Computed values

rhombohedral MoSnNa2O6 (R-3, #148) was studied in DFT-PBEsol, where its CBM effective mass equals 0.77 m0. Within DFT-PBE, trigonal InAuS2 (P3m1, #156) (remark: doubtful) is found to have a mean Fermi velocity ⟨v_F⟩ of 3.977 10⁵ m/s. Within HSE06@PBE, rhombohedral Sn3Zr3N8 (R3, #146) is found to have a calculated minimum direct band gap of 2.098 eV. Within PET-MAD-S 1.6 (machine-learned potential), MgCuPCl (I-4m2) is found to have an average volume per atom of 18.2 Å³/atom. Within PET-OMAD-S (machine-learned potential), rhombohedral In2Fe4NbTa (R-3m, #166) (biaxially strained by +2.4% in the (0001) plane, cell otherwise fixed) is found to have an energy difference ΔE with respect to the unstrained lattice of 22.45 meV/atom and a mean in-plane stress (negative in compression) of 10.22 GPa. cubic PdCo (Fd-3m, #227) was studied in DFT-PBE, where its magnetic moment equals 1.06 μB per atom. Experiment gives PdCo (phase not stated) a saturation moment per atom of 1.16 μB. Within GFN1-xTB (tight binding), orthorhombic AlGa2In2N5 (Imm2, #44) (biaxial ε_∥ = +2%, (001) plane) is found to have an energy difference ΔE with respect to the unstrained lattice of 4.168 meV/atom and a mean in-plane stress (negative in compression) of 2.313 GPa. monoclinic AlGa2ScSe6 (Cm, #8) (pressurized to 3 GPa) was studied in DFT-PBE, where its crystallographic density D_x equals 4.875 g/cc, its avg. NN distance r_NN equals 2.426 angstrom and its average distance from the Se site to its first coordination shell equals 2.575 angstrom.